Within r2SCAN meta-GGA, tetragonal Ta$_9$O$_{21}$(PO$_4$) in I$\bar{4}$, tetragonal is found to have a volumetric mass density of 7.32 g/cm3, an E$_{compound}$ − E$_{competing}$ phases of -10 meV/atom and a cohesive energy E$_c$ of 7.22 eV atom⁻¹.

hexagonal Zr-Pb compound Zr$_5$Pb$_3$(10$\bar{1}$2) surface in P6$_3$/mcm, hexagonal was studied in r2SCAN meta-GGA, where its workfunction equals 4.0 eV.

cubic Mn-Fe-Co compound MnFe$_3$Co$_4$ in Im$\bar{3}$m, cubic (compare: elements) was studied in RPBE, where its bandgap computed using the RPBE functional equals 0.00 eV.

MgSc2Te4 in Fd-3m was studied in r2SCAN+rVV10, where its incompressibility equals 49 GPa.